First-principles data

| crystal | system | theory | remark | initial-state Zn 1s binding energy relative to the average for zinc in the defect-free film [eV] | defect-induced initial-state shift in the Zn 1s binding energy of the same atom [eV] |
|---|---|---|---|---|---|
| amorphous 1:1:4 indium-gallium-zinc oxide | Zn atom (with a share of the trapped electrons; neighbours O at 1.98, 2.00 and 2.02 Å; nearest metal Zn at 2.52 Å; 1.86 Å from the defect) at an O vacancy (charge 0; the missing O was bonded to 4 Zn; nearest metals Zn at 1.5 Å, Zn at 1.8 Å, Zn at 1.9 Å, Zn at 3.2 Å and Zn at 3.3 Å) | r2SCAN | not checked against measurements; a learned potential made the glass; with the core hole its sign may differ | 0.57 | 0.72 |
| amorphous InGaZnO4 with a low mass density of 5.53 g cm⁻³ | Zn atom (bonded to 3 O; 3.21 Å from the defect) at interstitial H (charge +1; as a hydroxyl; nearest metals Zn at 2.4 Å, Ga at 2.6 Å, Ga at 2.6 Å, In at 3.1 Å and Zn at 3.2 Å) | r2SCAN | not checked against measurements; a learned potential made the glass; without the cell's charged background, about 0.2 eV higher per unit of positive charge; with the core hole its sign may differ | 1.00 | -0.05 |
| amorphous 5:1:6 indium-gallium-zinc oxide | Zn atom (bonded to 4 O; 3.76 Å from the defect) at interstitial H (charge -1; as H on metal; nearest metals Zn at 1.7 Å, Zn at 1.7 Å, Ga at 2.8 Å, Zn at 3.0 Å and In at 3.1 Å) | r2SCAN | not checked against measurements; a learned potential made the glass; usually not the lowest form at this charge; without the cell's charged background, about 0.2 eV higher per unit of positive charge; with the core hole its sign may differ | -0.19 | 0.04 |
| amorphous In-Zn oxide (In:Zn = 1:1) | Zn atom (bonded to 4 O; 3.76 Å from the defect) at an O vacancy holding one H (charge +1; as H on metal; the missing O was bonded to 2 In and 1 Zn; nearest metals In at 2.0 Å, Zn at 2.1 Å, In at 2.2 Å, In at 3.1 Å and Zn at 3.7 Å) | r2SCAN | not checked against measurements; a learned potential made the glass; without the cell's charged background, about 0.2 eV higher per unit of positive charge; with the core hole its sign may differ | -0.23 | 0.01 |
| amorphous 1:3:6 indium-gallium-zinc oxide | Zn atom (neighbours O at 1.97, 2.08 and 2.09 Å; H at 1.56 Å; nearest metal Ga at 2.97 Å; 1.56 Å from the defect) at interstitial H (charge -1; as H on metal; nearest metals Zn at 1.6 Å, Ga at 2.4 Å, Zn at 2.8 Å, Zn at 2.9 Å and Zn at 3.0 Å) | r2SCAN | not checked against measurements; a learned potential made the glass; usually not the lowest form at this charge; without the cell's charged background, about 0.2 eV higher per unit of positive charge; with the core hole its sign may differ | 0.23 | 0.27 |
| amorphous 2:1:3 indium-gallium-zinc oxide | Zn atom (bonded to 5 O; 3.66 Å from the defect) at an O vacancy holding one H (charge -1; as H on metal; the missing O was bonded to 2 In and 2 Zn; nearest metals Zn at 1.9 Å, In at 1.9 Å, Zn at 2.3 Å, In at 2.6 Å and Zn at 3.7 Å) | r2SCAN | not checked against measurements; a learned potential made the glass; it may ionize in a larger cell; metals trap two of the electrons, and in HSE06 such forms are almost never as stable as charge +1; without the cell's charged background, about 0.2 eV higher per unit of positive charge; with the core hole its sign may differ | -0.05 | 0.11 |
| amorphous Ga-Zn-O with Ga:Zn = 1:2 | Zn atom (with a share of the trapped electrons; neighbours O at 1.95 and 2.09 Å; nearest metal Ga at 2.49 Å; 1.45 Å from the defect) at an O vacancy (charge 0; the missing O was bonded to 1 Ga and 2 Zn; nearest metals Zn at 1.4 Å, Ga at 1.5 Å, Zn at 2.2 Å, Ga at 3.2 Å and Ga at 3.5 Å) | r2SCAN | not checked against measurements; a learned potential made the glass; with the core hole its sign may differ | 0.95 | 0.90 |
| amorphous 4:2:3 indium-gallium-zinc oxide | Zn atom (bonded to 4 O; 3.29 Å from the defect) at an O vacancy holding two H (charge +2; as one H on metal and a hydroxyl; the missing O was bonded to 3 In and 1 Zn; nearest metals In at 2.0 Å, Zn at 2.1 Å, In at 2.3 Å, In at 2.7 Å and Ga at 3.1 Å) | r2SCAN | not checked against measurements; a learned potential made the glass; without the cell's charged background, about 0.2 eV higher per unit of positive charge; with the core hole its sign may differ | 0.07 | -0.22 |